α-Al2O3 (R-3c), Cu on Al's site, charge -1, spin 1/2, about C1 symmetry, nucleus: Cu with 6 O at 1.92 to 2.16 Å, part of the defect and with the most spin
functional: HSE06 hybrid DFT
remark: not checked against measurements
nuclear quadrupole coupling constant e²qQ/h of ⁶³Cu: -155 MHz
quadrupole asymmetry parameter: 0.11

isolated W adatom on Cu(111) whose top layer contains Zn at a fraction of 1/4
functional: r²SCAN+rVV10
remark: not checked against measurements; the added element's arrangement is assumed
ΔE_hop, easy direction: 0.250 eV

HI adsorbed on Ru(0001) precovered with 7.9 Cl per nm², 1.02 nm² cell
functional: optB88-vdW//rev-vdW-DF2
remark: the same calculation in rev-vdW-DF2 missed its lab check on clean surfaces; an adsorbed state may be short-lived
adsorbate binding energy (negative = attractive): -0.25 eV

F in place of one Si atom 1.5 Å below the Si-terminated CoSi2(111) surface
functional: BEEF-vdW on rescaled rev-vdW-DF2 geometries
remark: the same calculation in rev-vdW-DF2 missed its lab check on pure metals; the thin clean slab is slightly more stable with its upper planes slid; metastable, as the impurity lies over 1 eV lower away from the site
substitution energy of F for Si (F referenced to gas-phase HF minus ½ H2, Si to solid Si): 2.99 eV
solute segregation energy (zero at the corresponding site 6.1 Å deep, negative where this site is more stable): 0.22 eV

CaTiO3 perovskite, Pm phase under (001) epitaxial strain of -3%, referred to pseudocubic axes a ≤ b
functional: DFT (PBEsol)
remark: not checked against measurements
average polar shift of Ti in the a direction: 0.000 Å
average polar shift of Ti in the b direction: 0.000 Å
average Ti polar off-centering along c: 0.142 Å

N on O's site in amorphous In-Zn oxide (In:Zn = 1:2), mean over sites
functional: HSE06 hybrid DFT
remark: a learned potential made the glass; not checked against measurements, and a related check on crystals missed
V_O filling energy per ½N2 (charge 0 vacant, -1 occupied, εF at the CBM, negative if energy is released): 1.10 eV
V_O filling energy per ½N2 (charge +2 vacant, -1 occupied, εF at the CBM, negative if energy is released): 1.28 eV

amorphous In-Ga-Zn oxide (In:Ga:Zn = 5:1:6), O atom (neighbours Ga at 1.86 Å (which has 4 O), Zn at 1.96 Å (4 O), In at 2.15 Å (5 O), Zn at 2.29 Å (4 O); 2.83 Å from the defect) at an O vacancy (charge +2; the missing O was bonded to 1 In, 1 Ga and 2 Zn; nearest metals In at 2.2 Å, Zn at 2.6 Å, Zn at 2.8 Å, Ga at 2.9 Å and Zn at 3.0 Å), 1 eV broadening, energy scale calibrated to ZnO's measured peak
functional: r²SCAN with a full core hole
remark: such values missed their lab check; a learned potential made the glass; the structure isn't a minimum in HSE06
O K-edge absorption onset at a cross section of 0.25 Mb: 531.67 eV
O K-edge XAS intensity-weighted average energy (IWAE, 528–548 eV): 538.45 eV
O K-edge XAS peak position (1st of 3 peaks): 535.5 eV
E_peak (O K-edge XAS, 2nd of 3 peaks): 537.4 eV
O K-edge XAS peak energy E_peak (3rd of 3): 543.4 eV

isolated Y⁰–Ba⁰ atom pair, pair energy minus the sum of the isolated-atom energies, lowest state found
functional: scalar-relativistic CCSD(T)
remark: not checked against measurements; less sure, as one determinant describes the pair poorly
interaction energy at a separation of 2.2 Å: 3.636 eV
interaction energy at a separation of 2.4 Å: 1.785 eV